According to HSE, the Ga_As substitutional defect near the HfO2/GaAs(110) interface (interface 1, upper (110) surface of GaAs adjoining HfO2: site 7.3 Å within GaAs, bonded to 4 Ga) (remark: one site in one model; this method missed its lab check) has a Franck–Condon (vertical) charge transition level, +1 → 0, above the GaAs valence band edge of 0.22 eV, a Franck-Condon relaxation energy in charge state 0 after the vertical transition from +1 of 0.23 eV and a mass-weighted atomic displacement on charge capture or emission, ΔQ (+1/0) of 3.6 amu^½ Å.